Simulation summary

α-cristobalite SiO₂(101) slab bearing 4.9 single silanols (≡Si-OH) per square nanometer of surface, band of the O-H stretch of OH bonded to Hf and Si (one mode per cell) at the reacting site before the step O-Hf(OMe)3* → O-HfH(OMe)2* + H2C=O (earlier: Hf(OMe)4 monomer binds at O-H and loses OMe as MeOH), computational cell 1.6 nm² in area | rev-vdW-DF2 | d_avg of the bonds involved in the stretching mode: 0.980 Å
a single Na adatom on bare GaN(10-10) | r2SCAN+rVV10 (remark: this method missed its lab check on barriers) | adatom migration barrier for hopping in the second most favourable direction: 0.902 eV
amorphous Sc2O3, reaction Sc-O + HF → Sc-F + H-O of one molecule with one Sc-O bond, at one 2.11 Å bond picked for a low product, with the attacked Sc bonded to 6 O, and the leaving O to 4 Sc at angles of 101°, 104° and 113° to the bond | r2SCAN+rVV10 (remark: a learned potential made the glass; other bonds change too; the molecule falls apart with no barrier; the attacked bond doesn't fully break) | ΔZPE of reaction (vs. free molecule + bare glass): 0.07 eV
rhombohedral YOF in R-3m, Pd on Y's site | G₀W₀@r2SCAN + r2SCAN relaxation energies (remark: less sure for a partly filled d or f shell; the host's gap may be too narrow; not converged with the cell's size; not checked against measurements) | E(-/2-) - E_VBM: 4.44 eV | E(2-/3-) - E_VBM: 5.56 eV